formula	symmetry	system	theory	result
MgSnO2	Imma	+1.5% uniaxial strain along [010]	PBE+D3(BJ)	lattice parameter a 5.535 Å; b 5.661 Å; unit-cell parameter c 8.426 Å; volumetric mass density 4.403 g cm⁻³; nearest-neighbor distance averaged over all atoms 2.067 Å; d_min(O–first shell) 2.013 Å
LiCuMnF6	P42nm, tetragonal	-	PBE+U	lattice parameter a 4.630 Å; unit-cell parameter c 9.556 Å
ScInAlN3	P3m1, trigonal	-0.75% uniaxial strain parallel to [11-20]	r2SCAN	lattice parameter a 3.125 Å; unit-cell parameter c 30.56 Å; volumetric mass density 5.909 g cm⁻³; nearest-neighbor distance averaged over all atoms 2.171 Å; d_min(Sc–first shell) 2.201 Å; maximum first-shell bond length around scandium 2.238 Å
Pt2Pb7Sn	Cm, monoclinic	(001) plane strained biaxially by +0.5%	PBEsol	lattice parameter a 9.455 Å; b 9.439 Å; unit-cell parameter c 5.948 Å; volumetric mass density 12.26 g cm⁻³; nearest-neighbor distance averaged over all atoms 2.866 Å; d_min(Pt–first shell) 2.751 Å